| Formula | Symmetry | System | Method | Result |
|---|---|---|---|---|
| W3RuS4 | P-1 | - | r2SCAN+rVV10 | density of states within about 0.4 eV of the Fermi level 0.431 states/eV per atom |
| ZnPtAg3 | Cm | - | HSE06 hybrid DFT | density of states within about 0.4 eV of the Fermi level 0.258 states/eV per atom |
| AuCu3-type PuAl$_3$ | - | - | PBEsol+SOC | density of states within about 0.4 eV of the Fermi level 1.084 states/eV per atom; largest spin moment on one atom 4.692 μB; largest orbital moment on one atom, in size 1.924 μB |
| Hf5 S1 Se4 Te5 | P3m1 | - | N12 | density of states within about 0.4 eV of the Fermi level 0.261 states/eV per atom |
| C$_{18}$H$_8$N$_4$Te$_2$ | C2/m | at p = 1 GPa | DFT-LDA | density of states within about 0.4 eV of the Fermi level 0.165 states/eV per atom |
| Sc2FeZn4Ge2 | I4/mmm | spins alternating (001) planes | DFT (PBEsol) | density of states within about 0.4 eV of the Fermi level 0.477 states/eV per atom; largest spin moment on one atom 2.142 μB; energy relative to the ferromagnetic start -4.39 meV per Fe atom |
| Hf1 Pt2 S10 Ta2 | C2/m | biaxial ε$_∥$ = +3%, (001) plane | DFT-LDA | density of states within about 0.4 eV of the Fermi level 0.326 states/eV per atom |
| In3 S4 | Fd$\bar{3}$m | ε_[001] = +1%, uniaxial | DFT (PBEsol) | density of states within about 0.4 eV of the Fermi level 0.327 states/eV per atom; energy relative to the unstrained cell 0.164 meV/atom; uniaxial stress, positive in tension 0.262 GPa |
| nickel diselenide | Pbca | - | OFR2 | density of states within about 0.4 eV of the Fermi level 0.668 states/eV per atom |
| Ba1 La5 O8 | I$\bar{4}$ | - | HSE06 hybrid DFT | density of states within about 0.4 eV of the Fermi level 0.267 states/eV per atom |
| Ba1 Fe1 O6 Pt1 | P$\bar{3}$1c | without spin polarization | r2SCAN meta-GGA | density of states within about 0.4 eV of the Fermi level 0.677 states/eV per atom; energy relative to the ferromagnetic start 888.9 meV per Fe atom |
| Ir7Ni5 | Pmm2 | on the lattice of Co7Ni5 | r2SCAN meta-GGA | density of states within about 0.4 eV of the Fermi level 1.044 states/eV per atom |
| Co2Ni3PtGe6 | Pm | on the lattice of Co2Ni3PtSi6 | DFT (PBEsol) | density of states within about 0.4 eV of the Fermi level 0.288 states/eV per atom |
| Br12 Cr1 Cs4 Ge1 | R$\bar{3}$m | ε = +3% along [0001], all other strain components zero | N12 | density of states within about 0.4 eV of the Fermi level 0.877 states/eV per atom; spin polarisation near the Fermi level 26.11 %; largest spin moment on one atom 2.261 μB |
| Fe2PdNi5 | Pbam | - | N12 | density of states within about 0.4 eV of the Fermi level 0.986 states/eV per atom; spin polarisation near the Fermi level -67.41 %; largest spin moment on one atom 2.812 μB |
| B6 Sc1 V2 | P6/mmm | P6/mmm site ordering, fraction of unlike pairs = 42% | OFR2 | density of states within about 0.4 eV of the Fermi level 0.307 states/eV per atom; energy relative to the P6/mmm order with 50% unlike pairs -16.64 meV/atom |
| Pt2NiCu9 | Cmmm | +3% biaxial strain in the (001) plane | DFT (PBEsol) | density of states within about 0.4 eV of the Fermi level 0.566 states/eV per atom; energy relative to the unstrained cell 7.091 meV/atom; mean in-plane stress, positive in tension 2.970 GPa |
| As3 Ba2 Cu3 Sr1 | R32 | ε_[11$\bar{2}$0] = +1%, uniaxial | DFT (PBEsol) | density of states within about 0.4 eV of the Fermi level 0.289 states/eV per atom; energy relative to the unstrained cell 0.793 meV/atom; uniaxial stress, positive in tension 1.130 GPa |
| N3 V2 W1 | P3 | biaxial ε$_∥$ = -1%, (0001) plane | LAK | density of states within about 0.4 eV of the Fermi level 0.558 states/eV per atom |
| Fe6 Ge1 O8 | Fm$\bar{3}$m | at p = 6 GPa | LAK | density of states within about 0.4 eV of the Fermi level 0.618 states/eV per atom; spin polarisation near the Fermi level -28.51 %; largest spin moment on one atom 2.788 μB |
| Cu15 Ir1 | P$\bar{6}$m2 | - | HSE12s | density of states within about 0.4 eV of the Fermi level 0.287 states/eV per atom |
| Ir1 P1 Ta1 | Pnma | - | LAK | density of states within about 0.4 eV of the Fermi level 0.609 states/eV per atom |
| HfNi6Al | Amm2 | on the lattice of HfPd6Al | r2SCAN meta-GGA | density of states within about 0.4 eV of the Fermi level 0.777 states/eV per atom; spin polarisation near the Fermi level -33.53 %; largest spin moment on one atom 0.451 μB |
| Al12 V1 | Im$\bar{3}$ | - | r2SCAN meta-GGA | density of states within about 0.4 eV of the Fermi level 0.491 states/eV per atom |